{"compound": "Mg2Rh3In5", "space_group": "C2/c", "method": "r²SCAN", "Fermi-level density of states [per eV per atom]": 0.28}
{"compound": "CrPTe", "space_group": "P2_13, No. 198", "method": "r²SCAN", "mean net atomic charge of Cr from Bader analysis [e]": 1.07, "mean net atomic charge of P from Bader analysis [e]": -0.78, "mean net atomic charge of Te from Bader analysis [e]": -0.29}
{"compound": "CrSbO2F6", "space_group": "P-1, No. 2", "method": "r2SCAN+U+rVV10", "stiffness matrix element C11 [GPa]": 33.4, "stiffness matrix element C12 [GPa]": 14.6, "stiffness matrix element C13 [GPa]": 10.6, "stiffness matrix element C22 [GPa]": 53.6, "stiffness matrix element C23 [GPa]": 11.2, "stiffness matrix element C33 [GPa]": 53.8}
{"compound": "SrTiF5", "space_group": "P2_1/c, No. 14", "method": "r2SCAN+U", "ΔHf [eV atom⁻¹]": -3.94}
{"compound": "MgMn2Fe2(PO4)4", "space_group": "P1, No. 1", "method": "r2SCAN+U", "electric field gradient Vzz at Mg [×10²¹ V/m²]": 1.67, "EFG asymmetry parameter η at the Mg site": 0.11, "size of the Mg NMR quadrupolar coupling CQ [MHz]": 8.03, "highest Mg NQR frequency [MHz]": 2.40}
{"compound": "RbNbMoO6", "space_group": "P3, No. 143", "method": "r²SCAN", "in-plane (ab) electron effective mass [m_0]": 5.0}
{"compound": "La3YAl2", "space_group": "Pmc2_1, No. 26", "method": "r²SCAN", "ρλ figure of merit along the worst transport axis [×10⁻¹⁶ Ω m²]": 33.9}
{"compound": "paralammerite (copper(II) arsenate)", "method": "r2SCAN+U", "Cu 3d orbital occupancy per atom": 9.2, "barycentre of the filled part of the Cu 3d band referenced to the valence band edge Ev [eV]": -3.11, "As 4s orbital occupancy per atom": 0.5, "barycentre of the filled part of the As 4s band referenced to the valence band edge Ev [eV]": -8.99, "As 4p orbital occupancy per atom": 1.2, "barycentre of the filled part of the As 4p band referenced to the valence band edge Ev [eV]": -5.05}
{"compound": "VCo3Pt12", "space_group": "P4/mmm", "method": "r²SCAN", "net magnetization [T]": 0.53, "spin polarization ratio at the Fermi level [%]": 7}
{"compound": "FeOs2Be3", "space_group": "P6_3/mmc, No. 194", "method": "r²SCAN", "average interband dielectric loss factor ε″ over the 800–2500 nm band": 69}
{"compound": "ordered Rb0.5K0.5Br", "space_group": "R-3m, No. 166", "method": "r2SCAN+rVV10", "electron density-of-states effective mass [m_0]": 0.38, "NC (300 K) [cm⁻³]": 5.9e+18, "ΔE to next CB [eV]": 2.07, "effective mass of holes [m_0]": 3.1, "DOS effective mass m*_DOS (holes) [m_0]": 5.6, "valence band effective density of states Nv at 300 K [cm⁻³]": 3.3e+20}
{"compound": "La5Ag2Au5", "space_group": "C2/m, No. 12", "method": "r²SCAN", "Fermi-level density of states [per eV per atom]": 0.64}
{"compound": "BaPtSn2Si", "space_group": "I4mm, No. 107", "method": "r²SCAN", "interband imaginary permittivity ε″ at 3 eV": 16, "interband imaginary permittivity ε″ at 5 eV": 6.4}
{"compound": "NiGeTaO6", "space_group": "P4_2nm, No. 102", "method": "r2SCAN+U", "ΔHf [eV atom⁻¹]": -2.09}
{"compound": "Pr2Ni2Cd", "space_group": "P4/mbm, No. 127", "method": "r²SCAN", "Fermi-level density of states [per eV per atom]": 0.63}
{"compound": "Ca3Ni2P3", "space_group": "Cmcm, No. 63", "method": "r²SCAN", "atomic volume [Å3/atom]": 18.5}